Computed values

tetragonal LaRhGa5 (P4/mmm, no. 123)
functional: MS-B86bl
electronic DOS in a window of about ±0.4 eV centered on the Fermi energy: 0.336 states/eV per atom

Ga4AlPSb4 (R3m), Si substituting for Ga (site 3 of 4), 1 in 12
functional: N12
electronic DOS in a window of about ±0.4 eV centered on the Fermi energy: 0.174 states/eV per atom

Au4InSn2 (Pbam), (010) surface, 5.2 Å film
functional: DFT (r2SCAN)
remark: doubtful
electronic DOS in a window of about ±0.2 eV centered on the Fermi energy: 0.384 states/eV per atom

Ba2MgSbO6 (Fm-3m), neutral O interstitial, 30-atom cell
functional: DFT (r2SCAN)
largest displacement of a host atom: 0.498 Å

tetragonal LaYPd5Ga2 (P4/mmm, no. 123), neutral Pd self-interstitial, 36-atom supercell, referenced to the pure elements
functional: DFT (r2SCAN)
E_form: 0.69 eV

tetragonal germanium(IV) oxide(1 0 0) surface, 8.9 Å thick film
functional: HSE06@PBE
E_vac − E_VBM: 9.79 eV

tetragonal Mo3Si4 (I4/mmm, no. 139), neutral Mo vacancy defect (10-fold site), 35-atom simulation cell
functional: DFT-PBEsol
electronic DOS in a window of about ±0.4 eV centered on the Fermi energy: 0.306 states/eV per atom

InGaS3 (Cmc21), sheet, 1 layer
functional: r2SCAN+D3(BJ)
average electron effective mass: 0.41 m_0

orthorhombic Ta2NbN3 (Amm2, no. 38), neutral Nb vacancy defect, 30-atom simulation cell
functional: vdW-DF
electronic DOS in a window of about ±0.4 eV centered on the Fermi energy: 0.206 states/eV per atom

monoclinic In2Ga3P4As (Cm, no. 8), neutral antisite In on the Ga sublattice (site 1 of 3), 30-atom supercell, referenced to the pure elements
functional: DFT-PBEsol
E_form: 0.31 eV

tetragonal NbCrNi14 (P4/mmm, no. 123), Ag-for-Ni substitution (site 1 of 5), substituted fraction x = 1/28
functional: DFT (LDA)
electronic DOS in a window of about ±0.4 eV centered on the Fermi energy: 1.482 states/eV per atom
spin polarization ratio near the Fermi energy: -13.17 %
net spin magnetization integrated over the cell: 4.057 μ_B
largest on-site spin moment: 0.382 μ_B

hexagonal Ti6RuAlC4 (P-6m2, no. 187), neutral Ti vacancy defect (site 3 of 3), 48-atom simulation cell
functional: SOGGA11
electronic DOS in a window of about ±0.4 eV centered on the Fermi energy: 0.419 states/eV per atom

chalcopyrite-type zinc tin antimonide, Al-for-Sn substitution, substituted fraction x = 1/8
functional: DFT-PBEsol
calculated HOMO-LUMO gap: 0.000 eV

monoclinic Ta3NbV(1 0 0) surface (C2/m, no. 12), 19.8 Å thick film
functional: DFT (r2SCAN)
E_surf: 2.74 J m-2

tetragonal WMo2O6(1 0 0) surface (P4_2/mnm, no. 136), 4.9 Å thick film
functional: GAM
WF: 4.80 eV

tetragonal CaGa4 (I4/mmm, no. 139)
functional: hybrid DFT (HSE06)
calculated VBM–CBM gap: 0.00 eV

rhombohedral Sr3Ag2 (R-3, no. 148), neutral antisite Ag on the Sr sublattice (4-fold site), 30-atom simulation cell
functional: DFT (r2SCAN)
average outward displacement of the defect's nearest neighbors: 0.044 Å
largest displacement of a host atom: 0.263 Å

trigonal SrCoSeO6 (P312, no. 149), neutral Li in an interstitial position, 27-atom supercell, referenced to the pure elements
functional: DFT (r2SCAN)
remark: doubtful: the reference from which the result counts may be unsound
E_form: -3.78 eV

CaZrTeO6 (P312), H substituting for O, 1 in 18
functional: hybrid DFT (HSE06)
calculated maximum gap around the Fermi energy: 2.466 eV
calculated HOMO-LUMO gap: 0.964 eV
net spin magnetization integrated over the cell: 1 μ_B
largest on-site spin moment: 0.145 μ_B

hexagonal BaIr (P6_3/mmc, no. 194), neutral Ir vacancy defect, 32-atom simulation cell
functional: DFT (r2SCAN)
average outward displacement of the defect's nearest neighbors: -0.023 Å
largest displacement of a host atom: 0.040 Å

orthorhombic Mo6Ag(0 1 0) surface (Fmmm, no. 69), 10.9 Å thick film
functional: DFT (r2SCAN)
WF: 4.54 eV

In3Ga2P5 (C2)
functional: DFT (r2SCAN)
shortest interatomic distance: 2.364 Å

triclinic CuMnGaS3 (P1, no. 1)
functional: DFT-PBEsol
largest on-site spin moment: 3.896 μ_B

Fe2RuIr8 (C2/m)
functional: hybrid DFT (HSE06)
remark: not the ground state
calculated VBM–CBM gap: 0.00 eV

YFeF6 (C2/m), sheet, 1 layer
functional: PBEsol+DMFT
calculated VBM–CBM gap: 5.04 eV

monoclinic Ga2AlN3 (Cc, no. 9), C-for-N substitution (site 2 of 3), substituted fraction x = 1/24
functional: hybrid DFT (HSE06)
lattice constant a: 9.460 Å
unit cell dimension b: 5.483 Å
unit cell dimension c: 6.019 Å
average distance from the dopant site to its 4 nearest neighbors: 1.983 Å
relative change in mean atomic volume: 0.632 %

trigonal AgInP2Se6 (P-31c, no. 163), nanosheet, 1L
functional: mBEEF
CBM depth below vacuum: 4.38 eV

trigonal InAl3N2As2(11-20) surface (P3m1, no. 156), 7.3 Å thick film
functional: hybrid DFT (HSE06)
calculated minimum direct band gap: 1.260 eV

tetragonal AgAl(1 0 0) surface (P4/mmm, no. 123), 10.0 Å thick film
functional: MACE-MPA-0 (machine-learned potential)
E_surf: 0.79 J m-2

cubic ScRuNiZn (F-43m, no. 216)
functional: DFT-PBEsol
bulk modulus B_0: 158 GPa

tetragonal YSc2In2N5 (I4/mmm, no. 139)
functional: hybrid DFT (HSE06)
calculated VBM–CBM gap: 1.68 eV

Lu2TlF7 (Cmmm), (100) surface, 6.9 Å film
functional: PET-MAD-S 1.6 (machine-learned potential)
E_surf: 0.45 J m-2